Calculated properties

## amorphous In-Ga-O with In:Ga = 1:1, Ga atom (neighbours O at 1.80, 1.83, 1.84 and 2.00 Å; nearest metal Ga at 2.77 Å; 2.45 Å from the defect) at an O vacancy (charge +2; the missing O was bonded to 1 In and 2 Ga; nearest metals In at 2.2 Å, Ga at 2.4 Å, Ga at 2.8 Å, In at 2.9 Å and In at 3.4 Å)
HSE06 ΔSCF on r²SCAN geometries results
remark: not checked against measurements; a learned potential made the glass; includes a lasting rearrangement of the glass; without the cell's charged background, about 0.2 eV higher per unit of positive charge
ΔBE(Ga 2p) relative to the Ga mean in the defect-free film: 0.51 eV

## Ni2Si in Pnma, no. 62, migration of the In interstitial, c > a > b
optB86b-vdW on r²SCAN geometries results
remark: not checked against measurements
migration energy along [010]: 1.68 eV
migration barrier in all three dimensions: 1.82 eV
solution energy at the highest saddle point, relative to bulk In: 6.52 eV

## tetragonal BaTiO3 in P4mm, K on Ba's site, with the pure elements as reservoirs
hybrid DFT (HSE06) results
remark: the perfect host is probably unstable at 0 K; not checked against measurements
E_f(q = +1, EF = E_VBM): 4.05 eV

## α-Al2O3 in R-3c, C on Al's site next to F on O's site, charge +3, spin 1/2, about C1 symmetry, nucleus: Al with 5 O at 1.80 to 1.92 Å, 1.9 Å from the atom with the most spin
hybrid DFT (HSE06) results
remark: the isotropic part lacks core polarization
a_iso(²⁷Al): -17.6 MHz
²⁷Al anisotropic hyperfine constant b (A∥ = a + 2b): 1.08 MHz

## the gas-phase reaction CoCp(CO) + Si(OOH)(OSiH3)3 → CoH(OOSi(OSiH3)3)Cp(CO), second reactant: a molecular model of a hydroperoxide; surface modeled: silica
transition-state theory with Eckart tunneling on PBE0-D3(BJ)//ωB97X-D3(BJ) results
remark: not checked against measurements; needs a change of spin, so may be far slower
common logarithm of the limiting high-pressure second-order rate constant in cm³/(molecule·s) at 100 °C via the singlet pathway: -27.6
common logarithm of the limiting high-pressure second-order rate constant in cm³/(molecule·s) at 200 °C via the singlet pathway: -25.7
common logarithm of the limiting high-pressure second-order rate constant in cm³/(molecule·s) at 300 °C via the singlet pathway: -24.3
common logarithm of the limiting high-pressure second-order rate constant in cm³/(molecule·s) at 400 °C via the singlet pathway: -23.4

## N vacancy with added F near the interface of h-BN on monolayer MoS2, 1.8 Å into the h-BN from interface 1
HISS results
remark: one site in one model; shallow levels aren't counted; includes a wider rearrangement of the stack; its depth differs with its charge
most stable charge state for EF at the valence band maximum of monolayer MoS2: 2 e
energetically favored charge state for a Fermi energy at the bottom of the conduction band of single-layer MoS2: 0.00 e

## La2Si2O7 (amorphous), reaction Si-O + H2 → Si-H + H-O of one molecule with one Si-O bond, for a representative 1.61 Å bond between the Si under attack (bound to 4 O) and the leaving-group O (bound to 1 Si and 2 La, at 95° and 139° to the bond)
r²SCAN on r²SCAN+rVV10 geometries results
remark: barely checked against measurements; a learned potential made the glass; other bonds change too; probably about 0.2 eV too low, to judge by coupled cluster on molecules; the search is unsure in glasses with a metal; the attacked bond doesn't fully break
E(TS) − E(free molecule) − E(empty glass): 2.69 eV

## low-density a-InGaZnO4 (ρ = 5.24 g/cm³), O atom (neighbours Ga at 1.91 Å (which has 4 O), Ga at 1.91 Å (4 O), In at 2.33 Å (5 O), In at 2.42 Å (6 O)), sample 5, generated by quenching, no defect introduced, smeared by 1 eV, energy axis anchored to the peak position measured for ZnO
r²SCAN with a full core hole results
remark: such values missed their lab check; a learned potential made the glass
O K-edge absorption threshold (taken at a cross-section of 0.25 Mb): 532.50 eV
center of mass of the O K-edge XAS spectrum between 528 and 548 eV: 538.38 eV
energy position of peak 1 of 2 in the O K-edge X-ray absorption near-edge structure: 534.3 eV
O K-edge absorption peak energy (2nd of 2 peaks): 538.9 eV

## an O vacancy in amorphous Ga2O3, 180-atom sample no. 5
DD-PBE0 + transition-state theory with r²SCAN prefactors results
remark: a learned potential made the glass; not checked against measurements
log10 of the Arrhenius prefactor of the diffusivity in cm²/s for charge +2 between 100 and 400 °C: -0.4

## non-crystalline In–Ga–Zn oxide with [In]:[Ga]:[Zn] = 2:1:3, Zn atom (bonded to 4 O; 3.82 Å from the defect) (the lower in shift of 2 such) at interstitial H (charge +1; as a hydroxyl; nearest metals Ga at 2.4 Å, In at 2.5 Å, Zn at 2.6 Å, Zn at 2.7 Å and In at 3.2 Å)
DFT (r2SCAN) results
remark: not checked against measurements; a learned potential made the glass; includes a lasting rearrangement of the glass; without the cell's charged background, about 0.2 eV higher per unit of positive charge; with the core hole its sign may differ
ΔEB(Zn 1s, initial state) with respect to the pristine-film Zn average: -0.26 eV
Zn 1s binding energy shift without final-state effects, relative to the same atom in the absence of the defect: 0.00 eV

## dual cation-doped m-ZrO2 (P21/c) with La on 3.12% and Sc on 3.12% of cation sites and charge-compensating vacancies on 1.56% of O sites, σ = 0, single SQS configuration, Zr30LaScO63
DFT (r2SCAN) results
remark: not checked against measurements
energy relative to the polar orthorhombic Pca2_1 phase: -37.0 meV per formula unit

## Mo in Im-3m, Cl-F pair (Cl on Mo's site and F off-centre on a vacant Mo site), 108-site supercell, 3.09 Å apart, on lattice sites 4.46 Å apart, sharing 3 host neighbours, F beside 5 Mo
RPBE on rescaled r²SCAN geometries results
remark: the same calculation in r2SCAN missed its lab check on indium's pairs in Cu and Ag; may include binding to the vacancy beside F; the interaction reaches far, so further shells and periodic images may matter
binding energy Eb (positive values indicate an attractive interaction): 0.045 eV

## complexation of aqueous TaO(OH)3(H2O)2 by C6H13NO4 to form Ta(C6H10NO4)(OH)2(H2O) plus 3 H2O, ligand, in any protonation state: bicinate
ωB97M-V/SMD//B3LYP-D4 with no outer waters results
remark: not checked against measurements, and ωB97M-V/SMD's mean absolute error on binding constants is 9.3 log units
log Keq at 25 °C: 11.4
ΔrG° at 25 °C: -65.1 kJ mol⁻¹

## adsorbate-free Cu(110), band of the umbrella of CH3 bonded to N (mixed with the antisymmetric deformation of CH3 bonded to Si; 2 modes per cell) at the reacting site after the step SiMe3(NMe2) → SiMe3* + NMe2*, 1.1 nm² per periodic cell
r²SCAN+rVV10 results
remark: such values missed their lab check in r2SCAN+rVV10; the product may have lower forms
intensity-weighted ⟨ν̃_harm⟩: 1422 cm-1
harmonic frequency ω of the deuterated analog (D for H): 1092 cm-1

## NbC in Fm-3m, no. 225, F interstitial defect, F on the C site with the host atom pushed off it, p(HF) = p(H2) = 1 bar, assuming no compound formation
r²SCAN+rVV10 on rescaled r²SCAN geometries results
remark: not checked against measurements; the defect's cell may have distorted, which slightly raises its energy
common logarithm of the equilibrium F-to-host atom ratio in solid solution at 100 °C: -57.5
common logarithm of the equilibrium F-to-host atom ratio in solid solution at 400 °C: -33.3
common logarithm of the equilibrium F-to-host atom ratio in solid solution at 800 °C: -21.9

## α-cristobalite SiO2(101) with 4.9 single silanols per nm², those unreacted O-H bonds that were held in place (5 per cell) around the step Hf-O-H* + SiH3(NiPr2) → Hf-O-SiH3* + HNiPr2 (earlier: HfCl4 binds at O-H and loses Cl as HCl, then H2O replaces the grafted group's Cl with OH, releasing HCl (three times)), 1.6 nm² cell
finite-field PBEsol results
remark: not checked against measurements; the product may have lower forms; each bond is taken as a local mode
ΣI_IR of their stretches (after the step, E ∥ surface normal): 278 km/mol

## Sb-substituted CdTe (F-43m, 6.25% Sb occupancy on the Te site, 9.0×10²⁰ cm⁻³), ordered neutral dopants, r2SCAN+rVV10 lattice parameters of the pristine host, spin-orbit coupling neglected
LAK on r²SCAN geometries results
remark: the same calculation in HSE06 missed its lab check
increase in the optical gap ΔEg,opt: 0.193 eV

## (100)-oriented Si0.5Ge0.5 with a 2×1 surface whose dimer atoms each carry one Cl, etch step (*Ge)GeCl3 + H(g) → *Ge• + GeHCl3(g) (H• breaking the last Ge-Ge back bond; once the site has reacted with 2 Cl2), at a site with one Ge that starts bonded to Cl at 2.17, Cl at 2.17, Cl at 2.19 and Ge at 2.57 Å, whose 2.57 Å bond breaks, 1.22 nm² cell
transition-state theory on HSE06-D3(BJ)//r²SCAN+rVV10 with a ωB97M-V cluster correction results
remark: r2SCAN+rVV10 missed its lab check on barriers; a lower path may exist; includes the strain of a crowded layer; one random arrangement of the alloy; semilocal DFT tends to lower or remove radicals' barriers
decadic logarithm of the barrier-crossing frequency per vacant site in s⁻¹ from the gas at 1 Torr and 25 °C: -3.4
decadic logarithm of the barrier-crossing frequency per vacant site in s⁻¹ from the gas at 1 Torr and 250 °C: 0.2
decadic logarithm of the barrier-crossing frequency per vacant site in s⁻¹ from the gas at 1 Torr and 600 °C: 2.2

## Hf(HBr)(NH2)Br3/HfN(100) with mixed Hf/N termination
RPBE//rev-vdW-DF2 results
remark: the same calculation in rev-vdW-DF2 missed its lab check
E_form using solid Hf and HBr, NH3 and H2 gases as references: -7.35 eV

## gaseous AlMe(hfac), name: (hexafluoroacetylacetonato)(methyl)aluminium
G0W0@ωB97X-D3(BJ)//ωB97X-D3(BJ) results
remark: not checked against measurements
EB of occupied level 19 (numbered from the HOMO, degenerate levels grouped): 16.7 eV
EB of occupied level 20 (numbered from the HOMO, degenerate levels grouped): 16.7 eV
EB of occupied level 21 (numbered from the HOMO, degenerate levels grouped): 17.4 eV
EB of occupied level 22 (numbered from the HOMO, degenerate levels grouped): 18.4 eV
EB of occupied level 23 (numbered from the HOMO, degenerate levels grouped): 18.9 eV
EB of occupied level 24 (numbered from the HOMO, degenerate levels grouped): 20.1 eV

## monoclinic ZrO2, substitutional Sr on the Zr site, M_tot = 0 μ_B at q = 0, M_tot = 1 μ_B at q = -1, metastable state at q = -1
HISS results
remark: one charge is never the lowest (negative U)
mass-weighted lattice relaxation ΔQ between the 0 and -1 charge states: 7.30 amu^½ Å
largest single-atom relaxation between charge states 0 and -1: 1.41 Å

## breaking of the Si-O bond in Si(C(CH3)3)(OH)2-OSiH3 by H3PO4 in water (a low-k film or silane monolayer modelled as a cluster), microsolvated by 3 extra waters, 1 mol/L etchant, associative route
ωB97M-V/C-PCM//B3LYP-D4 results
remark: this method missed its lab check
ΔG‡ at 25 °C (maximum rise in G from the reactants or any prior minimum): 103.2 kJ mol⁻¹
log10 of the Eyring rate constant per bond (s⁻¹) at 25 °C and 1 M etchant: -5.3

## non-crystalline In–Ga–Zn oxide with [In]:[Ga]:[Zn] = 2:3:1, O atom (neighbours Ga at 1.84 Å (which has 4 O), Zn at 1.90 Å (4 O), In at 2.05 Å (3 O); 2.58 Å from the defect) at an O vacancy holding one H (charge -1; as H on metal; the missing O was bonded to 3 In; nearest metals In at 1.8 Å, In at 2.3 Å, In at 2.5 Å, Zn at 2.9 Å and Ga at 3.0 Å)
LAK ΔSCF on r²SCAN geometries results
remark: not checked against measurements; a learned potential made the glass; metals trap two of the electrons, and in HSE06 such forms are almost never as stable as charge +1; without the cell's charged background, about 0.2 eV higher per unit of positive charge
ΔBE(O 1s) relative to the O mean in the defect-free film: -0.23 eV

## non-crystalline In–Ga–Zn oxide with [In]:[Ga]:[Zn] = 1:4:1, O atom (neighbours Ga at 1.91 Å (which has 4 O), Ga at 1.92 Å (5 O), Ga at 2.02 Å (5 O), Zn at 2.04 Å (3 O); 2.34 Å from the defect) at an O vacancy holding two H (charge 0; as two H on metals; the missing O was bonded to 1 In, 1 Ga and 2 Zn; nearest metals Zn at 1.9 Å, Zn at 2.0 Å, In at 2.2 Å, Ga at 2.3 Å and Ga at 3.6 Å)
r²SCAN ΔSCF results
remark: not checked against measurements; a learned potential made the glass; includes a lasting rearrangement of the glass
ΔBE(O 1s) relative to the O mean in the defect-free film: 0.89 eV

## bare monoclinic HfO2(001), Si atom (bonded to 4 C) of intact adsorbed SiMe4, coverage 0.95 per nm²
PBEsol ΔSCF on r²SCAN+rVV10 geometries results
remark: its lab check passed, but had no case like this; the surface is metastable, as it has a lower form
Si 2p3/2 BE (vs. E_vac of the adsorbate-free surface, one-point calibration to experiment): 105.71 eV

## adsorbate-free W(110), F atom (bonded to 2 W of the surface; one of 2 alike) of reacted hexafluorobutadiene (split into 3 × F (on W) and C4F3 (on W)), coverage = 0.88/nm2
RPBE ΔSCF on r²SCAN+rVV10 geometries results
remark: not checked against measurements; other products may be lower
core-level F 1s binding-energy shift (relative to F bonded to C in gaseous C4F6, a weighted mean over 6 such atoms, after adding the adsorbate-free surface's work function): -5.18 eV

## gas-phase pre-insertion complex of AlF3 and SiHCl leading to Al(SiHClF)F2, spin singlet
ωB97X-D3(BJ) results
ΔS(298 K, 1 bar) relative to separated reactants: -153.9 J/(mol K)
internuclear distance R(Al–Cl) of the additional bond between the two reactant fragments: 2.22 Å
Mayer bond order of the additional Al–Cl bond between the two reactants: 0.75
net Hirshfeld charge on the first reactant moiety: -0.12 e

## calcium- and niobium-codoped wurtzite GaN, with 25% and 12.5% of cation sites occupied, respectively, cell relaxed to zero stress, single Ga30Ca12Nb6N48 SQS, lowest-energy polarization inversion path found with no imposed uniformity, 48 f.u.
DFT (PBEsol) results
remark: not checked against measurements
polarization switching barrier: 49.9 meV per formula unit

## restructured variant of non-crystalline Si3N4 carrying both NH and F, one impact of a neutral 50 eV Ar atom, incident at 75° from the normal, on a line that passes 0.80 Å from H 0.7 Å above the top and 1.53 Å from N at the top, slab at 0 K, depths below the host's highest atom, negative above it
r²SCAN molecular dynamics results
remark: one trajectory, not a mean; a learned potential made the glass
distance between the projectile and the closest atom at time 0.8 fs: 2.97 Å
distance between the projectile and the closest atom at time 5 fs: 2.36 Å
distance between the projectile and the closest atom at time 9.2 fs: 1.79 Å
distance between the projectile and the closest atom at time 13.5 fs: 1.45 Å
distance between the projectile and the closest atom at time 18.2 fs: 1.75 Å
distance between the projectile and the closest atom at time 22.9 fs: 2.00 Å

## a-Ta2O5 functionalized with OH at 4.7 groups/nm², surface O atom (bonded to H and Ta, and to Hf of the adsorbate; 1.9 Å below the adsorbate-free surface's top heavy atom) beside intact adsorbed HfCl4, coverage = 0.79/nm2
PBEsol ΔSCF on r²SCAN+rVV10 geometries results
remark: its lab check passed, but had no case like this; one small patch, and a learned potential made the glass; the surface is metastable, as it has a lower form
O 1s BE (vs. E_vac of the adsorbate-free surface, one-point calibration to experiment): 536.59 eV
XPS chemical shift of O 1s from the substrate component: 1.25 eV

## the gas-phase dissociative ionization e⁻ + PtCl2(PMe3) → PtCl2 + PMe3⁺ + 2 e⁻
r²SCAN-D4//ωB97X-D3(BJ) results
remark: not checked against measurements
Eth (thermochemical, 0 K): 10.46 eV

## Si in Fd-3m, no. 227, Zr_Si at the extrinsic Frank partial, Burgers vector 1/3⟨111⟩, line along ⟨110⟩, fault plane (111), core structure: 5/7 ring, with every atom fourfold, one defect per 15.4 Å of line
DFT (r2SCAN) results
shortest interatomic distance to Zr at the core in charge state 0: 2.57 Å
q_Löwdin(Zr) at the dislocation core, defect charge q = 0: 0.65 e
separation between the most favourable binding site and the centre of the dislocation core in charge state 0: 1.8 Å
excess Voronoi volume of its most stable site in the clean dislocation core, for charge state 0: 5.0 %